Task: estimate the DFT-r2SCAN result for AlAuS₂ [I4/mcm] (on the lattice of InAlS2).
Answer: mean nearest-neighbor separation 2.445 Å and average distance from the Au site to its 6 nearest neighbors 2.961 Å

Task: estimate the DFT-r2SCAN result for MnPtNi₂ [P4/mmm] (on the lattice of Ni2PtPd).
Answer: mean nearest-neighbor separation 2.610 Å and average distance from the Mn site to its 12 nearest neighbors 2.643 Å

Q: What does DFT-r2SCAN give for GeB [Iba2] (on the lattice of GeC)?
A: The mean nearest-neighbor separation is 1.836 Å and the mean distance between the B site and its first-shell neighbors is 1.634 Å.

Task: estimate the DFT-r2SCAN result for BaS3 [C2/m] (on the lattice of BaSe3).
Answer: mean nearest-neighbor separation 2.675 Å and mean distance between the S site and its first-shell neighbors 2.522 Å

Task: estimate the DFT-r2SCAN result for CsNaSe [P4/nmm] (on the lattice of RbNaSe).
Answer: mean nearest-neighbor separation 3.106 Å and average distance from the Cs site to its 9 nearest neighbors 3.654 Å

Task: estimate the DFT-r2SCAN result for Sn₂Ru [I4/mcm] (+1.6% biaxial strain in the (100) plane, other dimensions held).
Answer: mean nearest-neighbor separation 2.809 Å, smallest first-neighbour distance of tin 2.809 Å and first-shell Sn bond distance (max.) 3.625 Å

Q: What does DFT-r2SCAN give for HfNbAsP [P-6m2] (on the lattice of HfZrAsP)?
A: The mean nearest-neighbor separation is 2.609 Å and the average distance from the Nb site to its 6 nearest neighbors is 2.656 Å.

Q: What does DFT-r2SCAN give for In₂Zn₂MgO₆ [R3m] (+2% biaxial strain in the (11-20) plane, other dimensions held)?
A: The mean nearest-neighbor separation is 2.024 Å, the smallest first-neighbour distance of oxygen is 1.960 Å and the first-shell O bond distance (max.) is 2.263 Å.